At the mBEEF level, ZnAl4Si (space group I41/amd, no. 141) shows a near-Fermi-level density of states (DOS, window half-width ≈ 0.4 eV) of 0.360 states/eV per atom.
At the HSE06 level, ZnTi (space group P4/nmm, no. 129) shows a calculated bandgap energy of 0.00 eV.
According to PBEsol, AuCu3Zn4 (space group P4/mmm, no. 123) (+4.5% shear strain between [100] and [001]) has a lowest zone-centre optic mode frequency (negative when imaginary) of 79.41 cm-1.
At the r2SCAN level, TiCuZnGa (space group Pmmm, no. 47) (on the lattice of TiAuZnGa) shows a bulk resistivity at room temperature of 32.4 μΩ·cm.